ordered ZrIn$_{0.5}$Al$_{0.5}$ (I4/mmm, tetragonal), substitutional cadmium on the aluminum site (CdAl), 1 in every 8 substituted | GGA-PBEsol | substitution energy: 0.45 eV
Cu$_{4}$CrFeSi$_{2}$Se$_{8}$ (Amm2, orthorhombic) | r²SCAN | density of states within about 0.4 eV of the Fermi level: 0.163 states/eV per atom | spin polarisation near the Fermi level: 52.29 % | energy of mixing from Cu2FeSiSe4 and Cu2CrSiSe4 in the I-42m structure: 2.117 meV/atom
Ta$_{5}$WAs$_{6}$ (Amm2, orthorhombic) | HSE (remark: doubtful: it includes the strain energy of another functional's geometry) | energy of mixing from WAs and TaAs in the Cmcm structure: -7.482 meV/atom
LaPdAgSn$_{2}$ (P4/nmm, tetragonal), (1 0 0) face, film 4.6 angstroms in thickness | rMS-RPBEl (remark: doubtful: it includes the strain energy of another functional's geometry) | surface energy: 0.90 J/m²
LiTl$_{2}$TiCl$_{6}$ (R$\bar{3}$, rhombohedral), neutral thallium vacancy (VTl), 40-atom supercell, elemental reference states | MS-B86bl (remark: doubtful: it includes the strain energy of another functional's geometry) | formation energy: -0.22 eV
Li$_{2}$BaSiSSe$_{3}$ (Cm, monoclinic), substitutional chlorine on the selenium site (ClSe) (site 1 of 2), 1 in every 12 substituted | r²SCAN | net spin moment of the cell: 1 μB | largest spin moment on one atom: 0.272 μB
Hf$_{2}$VN$_{3}$ (P$\bar{3}$m1, trigonal), substitutional tantalum on the vanadium site (Ta$_{V}$), 1 in every 4 substituted | optB88-vdW (remark: doubtful) | density of states within about 0.4 eV of the Fermi level: 0.452 states/eV per atom
HfZr$_{2}$Ag, film with its surfaces parallel to the (110) planes, around 9 angstroms thick, outermost zirconium swapped out for titanium | r²SCAN | magnetic moment: 0.40 μB per atom